hybrid DFT (HSE06) gives the (010) surface of CsNS2O4F2 (P21/c) (ending in O over O and SO2, from the bulk band edges) an ionisation energy of 8.91 eV.
r2SCAN with HSE06 band edges predicts that S on Ga's site in Cu2GaBS4 (I-4) (remark: further charges may be stable) has a ZPL for capture of a valence-band hole (initial charge state -2) of 1.73 eV, a lattice reorganization energy λ (h⁺ capture, initial q = -2) of 0.25 eV, an average phonon energy for hole capture in charge state -2 of 23 meV, a classical NMP hole-capture barrier (initial charge state -2) of 2.23 eV, a luminescence peak if a centre of charge -2 captures a hole radiatively of 1.48 eV and a full width at half maximum of the emission band at 300 K for hole capture at charge -2 of 0.27 eV.
r2SCAN with HSE06 band edges gives Dy on Ca's site in pseudowollastonite (CaSiO3) (C2/c) (site 4e at 0 0.0 0.25) (remark: 4f levels left out) a charge-state transition level (+1/−1) referenced to the VBM of 6.03 eV and a charge-state transition level (+1/−1) under the CBM of 0.51 eV.
hybrid DFT (HSE06) gives Cl migration by the interstitial mechanism in AlN (wurtzite, charge +1) (remark: this method missed its lab check) an E_mig for diffusion in three dimensions of 1.54 eV.
DFT (r2SCAN) gives the (2 0 -1) surface plane of Al3 Ca2 Cu2 (C2/m) (a half-occupied layer of Ca termination above Al) an outward displacement of the outermost Ca atoms relative to the slab centre of -0.20 Å.
hybrid DFT (HSE06) gives the (100) surface of CsP7 (Pbcm) (ending in P over 2 P, from the bulk band edges) a CBM depth below vacuum of 2.61 eV.
r2SCAN+rVV10 gives the (100) surface of In4AsP3 (P-43m) (ending in half a plane of AsP over 2 In, from the bulk band edges) a CBM depth below vacuum of 4.52 eV.
r2SCAN with HSE06 band edges gives the V_{O} defect in Cd3 Mg1 O4 (P-43m) (in the growth environment that most promotes this defect) (remark: further charges may be stable) a formation energy E_f of the defect with charge +2 for a Fermi level at the top of the valence band of -2.10 eV, a formation energy E_f of the defect with charge +1 for a Fermi level at the top of the valence band of -0.76 eV and a formation energy E_f of the defect with charge 0 for a Fermi level at the top of the valence band of 0.44 eV.
hybrid DFT (HSE06) predicts that the (1 1 0) surface plane of Fe2 Mg1 O4 (Fd-3m) (a half-occupied layer of O termination above a half-occupied layer of Fe, a half-occupied layer of O and MgFeO2, from the bulk band edges) has an ionisation energy of 7.12 eV.
r2SCAN+rVV10 with HSE06 band edges predicts that As vacancy in BeCdSn2As4 (I-4) (in the growth that favours it most) (remark: further charges may be stable) has a formation energy E_f of the defect with charge 0 for a Fermi level at the top of the valence band of 1.38 eV and a formation energy E_f of the defect with charge -1 for a Fermi level at the top of the valence band of 1.68 eV.
DFT (r2SCAN) predicts that the (1 3 1) surface plane of Ba6 F1 O5 (C2/m) (Ba6 F1 O5 termination above Ba6 F1 O5) has a direction-averaged surface stress (tensile positive) of 1.5 N/m.
DFT (r2SCAN) gives the (0 1 0) surface plane of Au1 Li1 S1 (Fddd) (S termination above a half-occupied layer of Li and 2 Au, from the bulk band edges) an ionisation energy of 5.60 eV.